Calculated properties

With MACE-MPA-0+D3(BJ) (machine-learned potential), we obtain for HfTiO4 [I41md] an energy of mixing from TiO2 and HfO2 in the P42/mnm structure of 24.68 meV/atom.